Simulation summary

crystal	symmetry	case	theory	result
ordered Ga0.75Al0.25P	P-43m	Nb substituting for Al, alloy with an ordered atomic arrangement	r2SCAN	shortest Nb–P bond length, q = +1 2.44 angstrom; magnitude of the Nb displacement from its lattice site for defect charge +1 0.02 angstrom; shortest Nb–P bond length, q = 0 2.46 angstrom; magnitude of the Nb displacement from its lattice site for defect charge 0 0.01 angstrom
zinc blende AlP	-	Nb substituting for Al	HSE06	shortest Nb–P bond length, q = +2 2.40 angstrom; magnitude of the Nb displacement from its lattice site for defect charge +2 0.09 angstrom; shortest Nb–P bond length, q = +1 2.42 angstrom; magnitude of the Nb displacement from its lattice site for defect charge +1 0.08 angstrom; shortest Nb–P bond length, q = 0 2.44 angstrom; magnitude of the Nb displacement from its lattice site for defect charge 0 0.05 angstrom